Simulation summary

DFT-HSE06 gives lithium scandate (LiScO2) (R-3m, rhombohedral) a m_e* of 0.58 m₀.
DFT-PBEsol gives Tl2SeCl4Br2 (I4/mmm) (+3% biaxial strain in the (001) plane, other dimensions held) a m_e* of 0.47 m₀.
DFT-PBEsol predicts that YCuSTe (P21/c) (+0.75% shear strain between [010] and [100]) has a m_e* of 0.32 m₀.
DFT-PBEsol gives the strontium tin hydride Sr2SnH8 (C2/m, monoclinic) a m_e* of 0.86 m₀.